Simulation summary

Compound & Theory & Electrically active surface concentration [10¹⁹ cm⁻³] \\
\hline
heavily gallium-doped germanium layer (3.2×10²⁰ cm⁻³, starting thickness 30 nm) on phosphorus-doped material (1×10¹⁷ cm⁻³) after a 0.2 s hold at 750 °C & r²SCAN solubilities by mass action, with pair-diffusion equations & 31.9 \\